First-principles data

Q: What does r2SCAN+rVV10 give for P21/c-phase HfO₂ with 6.25% of cation sites Y, 6.25% of cation sites Gd and 3.12% of O sites vacant to compensate charge (stress-free, one quasi-random Hf28Y2Gd2O62 cell) (remark: not checked against measurements; 4f levels left out)?
A: The computed bandgap energy (counting any defect levels) is 4.19 eV.

Task: estimate the scalar-relativistic r2SCAN result for the H–Pb pair (neutral atoms, isolated) (lowest electronic state found, head-on collision, by centre-of-mass energy) (remark: not checked against measurements).
Answer: distance of closest approach at 300 eV 0.387 Å, distance of closest approach at 1000 eV 0.2305 Å and distance of closest approach at 3000 eV 0.1341 Å

Task: estimate the r2SCAN+rVV10 result for a surface Ru atom (bonded to 2 H and 9 Ru, and to O of the adsorbate; level with the adsorbate-free surface's top heavy atom) beside reacted AlMe2(OiPr) (split into C4H10AlO (on Ru) and CH4 (with H from the slab, with no bond to the surface)) on 1 ML H(fcc)/Ru(0001) (coverage 0.99 per nm²) (remark: other products may be lower).
Answer: Ru-H bond length (min) 1.96 Å, Ru-H bond length (max) 1.97 Å, minimum Ru–Ru bond length 2.65 Å, length of the longest ruthenium–ruthenium bond 2.73 Å and substrate–adsorbate bond distance d(Ru–O) 2.31 Å

Q: What does scalar-relativistic Hartree-Fock give for an isolated pair of neutral V and Cd atoms (lowest electronic state found, relative to the separate atoms) (remark: not checked against measurements)?
A: The potential energy of interaction with the atoms 0.25 Å apart is 11266.1 eV, the potential energy of interaction with the atoms 0.3 Å apart is 7297.3 eV, the potential energy of interaction with the atoms 0.35 Å apart is 4909.7 eV, the potential energy of interaction with the atoms 0.4 Å apart is 3433.6 eV, the potential energy of interaction with the atoms 0.45 Å apart is 2476.5 eV and the potential energy of interaction with the atoms 0.5 Å apart is 1837.7 eV.

Task: estimate the transition-state theory on rev-vdW-DF2//r2SCAN+rVV10 result for the reaction Si-H* + HfCl4 → Si-HfCl3* + HCl (ligand exchange on a hydrogen-ended surface) on Si(100)-(2×1), with one H on each dimer atom (1.18 nm² cell) (remark: not checked against measurements; the products lie above the transition state).
Answer: decadic logarithm of the rate per available site in 1/s, from the gas phase over the barrier, at 1 Torr and 100 °C -15.1, decadic logarithm of the rate per available site in 1/s, from the gas phase over the barrier, at 1 Torr and 200 °C -11.5, decadic logarithm of the rate per available site in 1/s, from the gas phase over the barrier, at 1 Torr and 300 °C -9.2, decadic logarithm of the rate per available site in 1/s, from the gas phase over the barrier, at 1 Torr and 400 °C -7.5, log10 k (s⁻¹) for barrier crossing from the adsorbed state, 100 °C -8.4 and log10 k (s⁻¹) for barrier crossing from the adsorbed state, 200 °C -3.8

Task: estimate the r2SCAN+rVV10 result for 1,3-diisopropylimidazol-2-ylidene adsorbed on bare Cu(111) (1.48 nm² cell).
Answer: difference in cell dipole moment, after minus before adsorption (positive if its positive end points outward) 1.17 e Å, work function change upon adsorption -1.42 eV, zero-point vibrational energy correction to E_ads -0.01 eV and ΔS_ads (harmonic, 250 °C, 1 bar) -188 J/(mol K)

Task: estimate the HSE06 result for a pair made of N on the O site and the H interstitial in hafnon (hafnium silicate) (charge +1, spin 1/2, about C1 symmetry, nucleus: O with 1 Si at 1.64 Å and 2 Hf at 2.14 to 2.29 Å, 2.64 Å from the atom with the most spin) (remark: this charge is never the stable one).
Answer: Fermi contact hyperfine coupling a_iso of ¹⁷O -12.9 MHz, ¹⁷O anisotropic hfi parameter (A∥ − a)/2 -4.28 MHz, ¹⁷O quadrupole coupling constant 3.39 MHz, EFG asymmetry parameter η 0.80, Voronoi spin population of the atom 0.025 electrons and integrated s spin density inside the atomic PAW sphere 0.002 electrons

Task: estimate the r2SCAN+rVV10 result for the reaction O-H* + Hf(MeCp)2Me(OMe) → O-Hf(MeCp)2(OMe)* + CH4 (Hf(MeCp)2Me(OMe) = methoxo(methyl)bis(methylcyclopentadienyl)hafnium) at a full inhibitor layer of butanethiol (bound by BuSH + OH* → C4H9S* + H2O; 3.3 per nm²) on a-HfO₂ (6.7 OH/nm²) (1.19 nm² cell) (remark: a surface atom is drawn up, over an unknown barrier; an unconfirmed saddle; one patch of a glass that a learned potential made).
Answer: atoms-in-molecules (AIM) charge of the reacting O atom at the transition state -1.31 e, atoms-in-molecules (AIM) charge of the reacting H atom at the transition state 0.51 e, atoms-in-molecules (AIM) charge of the reacting Hf atom at the transition state 2.37 e and atoms-in-molecules (AIM) charge of the reacting C atom at the transition state -0.46 e

Q: What does BEEF-vdW on rev-vdW-DF2 geometries give for an ordered monolayer of the carboxylic acid C12H24O2 (R-COOH → RCOO* + ½ H2, R = undecyl) on Mo(110) (clean surface) (remark: this kind of calculation missed its lab check; at one density or more, a carboxylate has bent over, and binds through its carbon too)?
A: The molecular areal density of lowest energy per molecule (candidates 3.58, 4.09 and 4.77) is 3.58 molecules/nm².

Task: estimate the r2SCAN result for the N-terminated rock-salt TaN(111) / Al-terminated θ-CuAl2(110) junction (listed from the bottom up, matched at 7:3 surface cells, strained by up to 1.6%, each crystal's close-packed rows turned from the last one's by 17°) (remark: an idealized interface).
Answer: net areal charge density σ_Bader of the lower TaN -5.0 e/nm² and net charge per unit area of the upper CuAl₂ from Bader analysis 5.0 e/nm²

Q: What does r2SCAN give for nitrogen substituting for oxygen in amorphous In₂O₃ (mean over sites) (remark: a learned potential made the glass; not checked against measurements, and a related check on crystals missed; the RPA puts such levels lower in energy)?
A: The transition level (+1/-1) below Ec is 0.15 eV.

Q: What does HSE06 on r2SCAN geometries give for an O atom (bonded to 2 In and 2 Zn at 1.95 to 2.22 Å) in amorphous In-Zn oxide (In:Zn = 1:3) (defect-free, quenched sample 4) (remark: such values missed their lab check; a learned potential made the glass; the sign means little, as η is near 1)?
A: The C_Q (e²qQ/h) of ¹⁷O is -1.84 MHz.

Task: estimate the r2SCAN+rVV10 result for the ZrSe₂ monolayer supported on a polar α-In₂Se₃-like Ga₂Se₃ monolayer (1×1 on 1×1 cells, the polar layer strained to fit, the polar layer's dipole towards ZrSe2, which lies on its fourfold side) (remark: not checked against measurements; rough, as the gap is nearly or fully closed).
Answer: VBM with respect to the top-side vacuum level (at 0.29 of the way from Γ to M) -5.215 eV, share of the VBM partial charge density in layer 1 from the bottom 100 %, share of the VBM partial charge density in layer 2 from the bottom 0.00 %, conduction band edge at M with respect to the vacuum level above the slab -5.183 eV, layer-resolved CBM weight (layer 1, numbered bottom to top) 1 % and layer-resolved CBM weight (layer 2, numbered bottom to top) 99 %

Task: estimate the B2GP-PLYP-D3(BJ)//ωB97X-D3(BJ) result for gaseous ScCp2 (name: bis(cyclopentadienyl)scandium) (remark: not checked against measurements; a ground state's spin is unsure; more diffuse functions might bind the anion more; the ion is at best metastable).
Answer: adiabatic electron affinity EA_ad -0.06 eV and anion vertical detachment energy 0.12 eV

Task: estimate the rev-vdW-DF2//r2SCAN+rVV10 result for the reaction O-H* + Ru(tmm)(CO)3 → O-Ru(CO)3(tmm·H)* (Ru(tmm)(CO)3 = tricarbonyl(trimethylenemethane)ruthenium) at a full inhibitor layer of butyl(dimethylamino)dimethylsilane (bound by SiMe2(nBu)(NMe2) + H* → SiC6H15* + C2H7N; 2.1 per nm²) on a-SiO₂ (4.1 OH/nm²) (1.45 nm² cell) (remark: not checked against measurements; one patch of a glass that a learned potential made; the slab has a lower form).
Answer: reaction energy before product desorption, relative to the separated reactants 0.42 eV

Task: estimate the HSE06 result for a pair made of Cu on the Zn site and an O monovacancy in B4 zinc oxide (in its lowest form at each charge) (remark: not checked against measurements).
Answer: lowest eigenvalue of the elastic dipole tensor in charge state +2, with the Fermi level at the VBM (positive for lattice expansion) 8.0 eV, P2 (principal elastic dipole components ordered P1 ≤ P2 ≤ P3, positive = expansive), q = +2, EF = E_VBM 13.6 eV and largest elastic dipole eigenvalue at charge +2, Fermi energy at the valence-band maximum (positive if the lattice expands) 15.2 eV

Q: What does HSE06 give for an O vacancy with added H near the interface of amorphous Al2O3 on amorphous InGa3Zn2O8 (0.8 Å into the amorphous InGa3Zn2O8 from interface 2) (remark: one site in one model; shallow levels aren't counted; the passivant doesn't stay bonded at the defect; includes a wider rearrangement of the stack)?
A: The equilibrium charge state over the entire bandgap of amorphous InGa₃Zn₂O₈ is 3 e.

Q: What does transition-state theory on ωB97M-V//r2SCAN+rVV10 give for bis(tert-butylimido)bis(dimethylamido)molybdenum adsorbed on a full inhibitor layer of ethanol (bound by EtOH + OH* → C2H5O* + H2O; 5.4 per nm²) on a-Al₂O₃ (7.2 OH/nm²) (1.11 nm² cell, gas at 10 Pa) (remark: not checked against measurements; crowded by its periodic images; one patch of a glass that a learned potential made; the slab has a lower form; with estimated vibrations)?
A: The log10 of the equilibrium fractional coverage by the intact molecule at 250 °C, ignoring reactions is -7.4.

Task: estimate the HSE06 result for Ba-doped polar orthorhombic Hf₀.₅Zr₀.₅O₂ (Pca2₁) with Ba on 3.12% of cation sites and charge-compensating vacancies on 1.56% of O sites (stress-free, one quasi-random Zr16Hf15BaO63 cell) (remark: not checked against measurements).
Answer: unit-cell dimension a 5.278 Å, b-axis lattice constant 5.051 Å and c-axis lattice parameter 5.101 Å

Task: estimate the r2SCAN result for an O atom (bonded to 4 In; 3.24 Å from the defect) at an O vacancy holding two H (charge 0; as two H on metals; the missing O was bonded to 2 In, 1 Ga and 1 Zn; nearest metals In at 2.1 Å, In at 2.1 Å, Ga at 2.3 Å, Zn at 2.8 Å and Ga at 3.3 Å) in amorphous In-Ga-Zn oxide (In:Ga:Zn = 3:1:2) (remark: such values missed their lab check; a learned potential made the glass; includes a lasting rearrangement of the glass).
Answer: C_Q (e²qQ/h) of ¹⁷O 1.21 MHz and EFG asymmetry parameter η 0.45

Task: estimate the harmonic transition-state theory on rev-vdW-DF2 result for the formation of Ti(N(CH₃)₂)2Cl* and Al(C₂H₅)₂Cl* from Ti(N(CH₃)₂)2Cl₂* and Al(C₂H₅)₂* on the Al termination of Al₃Ti(110) (remark: this method missed its lab check on barriers).
Answer: log₁₀(k1/s⁻¹), forward step, per site with θ = 1 for each adsorbed reactant, T = 200 °C 5.7, log₁₀(k1/s⁻¹), forward step, per site with θ = 1 for each adsorbed reactant, T = 300 °C 6.9, log₁₀(k1/s⁻¹), forward step, per site with θ = 1 for each adsorbed reactant, T = 400 °C 7.7 and log10 of the reverse reaction rate per site in s⁻¹ at unit coverages and 300 °C 6.5

Task: estimate the ωB97X-D3(BJ) result for gaseous AlCl(SMe)⁺ (singlet, cation of: chloro(methanethiolato)aluminium).
Answer: zero-point energy 1.129 eV, smallest harmonic wavenumber 75 cm⁻¹ and largest harmonic wavenumber 3219 cm⁻¹

Q: What does HSE06 give for O interstitial in low-density amorphous InGaZnO₄ (4.75 g/cm³) (at a site where it rests at charge 0 as a peroxide ion, with O bonded to Zn at 1.96 Å, Ga at 2.13 Å, and O bonded to Zn at 2.02 Å, In at 2.16 Å) (remark: a learned potential made the glass; not checked against measurements, and a related check on crystals missed; a single hole may be bound too weakly; one site in one model)?
A: The effective U of the defect is 0.23 eV.

Task: estimate the B2GP-PLYP-D3(BJ)//ωB97X-D3(BJ) result for HfO⁻ formation by electron attachment to gas-phase HfOCl with loss of a neutral chlorine atom (remark: not checked against measurements).
Answer: thermochemical onset at 0 K 3.80 eV